Compound  System  Theory  Remark  Initial-state ΔBE(O 1s) vs. the O mean in the defect-free film [eV]  Defect-induced initial-state shift in the O 1s binding energy of the same atom [eV]
amorphous Ga-Zn oxide (Ga:Zn = 2:1)  O atom (bonded to 3 Ga; 1.74 Å from the defect) at interstitial H (charge +1; as a hydroxyl; nearest metals Zn at 2.4 Å, Ga at 2.5 Å, Ga at 2.8 Å, Ga at 2.8 Å and Ga at 2.9 Å)  r²SCAN  not checked against measurements; a learned potential made the glass; includes a lasting rearrangement of the glass; without the cell's charged background, about 0.2 eV higher per unit of positive charge; with the core hole its sign may differ  0.34  0.43
amorphous InGaZnO4 quenched at 3 K/ps  O atom (bonded to 3 In and 1 Zn; 3.27 Å from the defect) at an O vacancy holding one H (charge -1; as H on metal; the missing O was bonded to 1 In, 1 Ga and 1 Zn; nearest metals Zn at 1.7 Å, In at 2.0 Å, Ga at 2.6 Å, Ga at 3.4 Å and Ga at 3.6 Å)  r²SCAN  not checked against measurements; a learned potential made the glass; metals trap two of the electrons, and in HSE06 such forms are almost never as stable as charge +1; without the cell's charged background, about 0.2 eV higher per unit of positive charge; with the core hole its sign may differ  -0.02  -0.04
amorphous In-Zn oxide (In:Zn = 2:1)  O atom (bonded to 4 In; 2.47 Å from the defect) at interstitial H (charge -1; as a hydroxyl; nearest metals Zn at 2.4 Å, In at 2.5 Å, Zn at 2.8 Å, Zn at 2.8 Å and Zn at 2.9 Å)  r²SCAN  not checked against measurements; a learned potential made the glass; it may ionize in a larger cell; metals trap two of the electrons, and in HSE06 such forms are almost never as stable as charge +1; includes a lasting rearrangement of the glass; without the cell's charged background, about 0.2 eV higher per unit of positive charge; with the core hole its sign may differ  -0.34  -0.28
amorphous indium gallium zinc oxide with an atomic ratio of In:Ga:Zn = 1:4:1  O atom (bonded to 3 Ga; 3.50 Å from the defect) at interstitial H (charge +1; as a hydroxyl; nearest metals Zn at 2.5 Å, Ga at 2.5 Å, Ga at 2.6 Å, Zn at 2.6 Å and Ga at 2.7 Å)  r²SCAN  not checked against measurements; a learned potential made the glass; without the cell's charged background, about 0.2 eV higher per unit of positive charge; with the core hole its sign may differ  0.18  0.32
amorphous indium gallium zinc oxide with an atomic ratio of In:Ga:Zn = 1:3:6  O atom (bonded to 2 Ga and 1 Zn; 2.55 Å from the defect) at an O vacancy (charge 0; the missing O was bonded to 1 Ga and 2 Zn; nearest metals Zn at 1.3 Å, Ga at 1.6 Å, Ga at 2.8 Å, Zn at 2.9 Å and Zn at 3.4 Å)  r²SCAN  not checked against measurements; a learned potential made the glass; with the core hole its sign may differ  -0.14  0.25
Ga-Zn-O in the amorphous phase (Ga:Zn at. ratio 1:5)  O atom (bonded to 4 Zn; 3.57 Å from the defect) at an O vacancy (charge +2; the missing O was bonded to 2 Ga and 1 Zn; nearest metals Ga at 2.1 Å, Zn at 2.6 Å, Zn at 3.0 Å, Ga at 3.3 Å and Zn at 3.4 Å)  r²SCAN  not checked against measurements; a learned potential made the glass; without the cell's charged background, about 0.2 eV higher per unit of positive charge; with the core hole its sign may differ  -0.17  0.33
In-Ga-O in the amorphous phase (In:Ga at. ratio 1:5)  O atom (bonded to 1 In and 2 Ga; 2.98 Å from the defect) at interstitial H (charge +1; as a hydroxyl; nearest metals Ga at 2.4 Å, Ga at 2.5 Å, Ga at 2.9 Å, In at 3.0 Å and Ga at 3.1 Å)  r²SCAN  not checked against measurements; a learned potential made the glass; includes a lasting rearrangement of the glass; without the cell's charged background, about 0.2 eV higher per unit of positive charge; with the core hole its sign may differ  0.22  0.22